DFT results

r²SCAN+rVV10 gives monoclinic Sn3O5Te (P2/m) a volume of 15.6 Å³ per atom.
HSE06 with spin-orbit coupling predicts that tetragonal AlAgCs2As2 (P42/m) has an excess of the least direct gap over the band gap by HSE06 with spin-orbit coupling of 0.32 eV and a narrowing of HSE06's band gap by spin-orbit coupling of 0.01 eV.